Simulation summary

Calculations on CuPt-ordered In0.5Al0.5P (at a pressure of 2 GPa) with GW (G₀W₀@PBEsol) yield a calculated band gap of 1.92 eV. As measured, In0.5Al0.5P (alloy, F-43m) has a smallest direct gap of 2.61 eV (film, 6e+17 carriers per cm³, p-type cladding layer in laser structure, photoreflectance).
With r2SCAN, we obtain for ThPd in Pnma a density of states within about 0.2 eV of the Fermi level of 0.823 states/eV per atom.
With PBEsol, we obtain for lutetium orthoaluminate (LuAlO3) in P6_3/mmc (-1% isotropic strain within the (10-10) plane) an energy relative to the unstrained cell of 2.341 meV/atom and a mean in-plane stress, positive in tension of -3.085 GPa.
With PBE, we obtain for Hf3TaNb2C6 in P-3m1 (+2.4% biaxial strain in the (11-20) plane, other dimensions held) a density of states within about 0.4 eV of the Fermi level of 0.308 states/eV per atom, an energy relative to the unstrained cell of 26.09 meV/atom and a mean in-plane stress, positive in tension of 14.66 GPa.
With rev-vdW-DF2, we obtain for ordered MoS0.5Se0.25Te1.25 in P3m1 a lattice constant a of 3.410 Å, a lattice constant c of 27.00 Å, a density of 7.115 g/cm³ and a mean distance to the nearest neighbour of 2.602 Å.
Calculations on LaLuO3 in P3m1 (+1% biaxial strain in the (0001) plane) with PBEsol yield a volume of 14.4 Å³ per atom.
With PBE, we obtain for fcc metallic lithium a density of states within about 0.4 eV of the Fermi level of 0.476 states/eV per atom.
Calculations on Al4HfZrC5 in R3m (-3% isotropic strain within the (0001) plane) with PBEsol yield a calculated band gap of 0.00 eV.